Calculated properties

r²SCAN run on ScV2O4 [R3m, rhombohedral] (remark: the magnetic order is undecided) finished: max. atomic moment = 1.98 μ_B, net magnetization = 0.15 T
r²SCAN run on VAl4 [C2/m, monoclinic] (remark: the magnetic order is undecided) finished: max. atomic moment = 0.50 μ_B, net magnetization = 0.00 T, spin polarization ratio at the Fermi energy (absolute value) = 0.00 %, energy advantage of parallel spin alignment over the best alternative arrangement = -1 meV per magnetic atom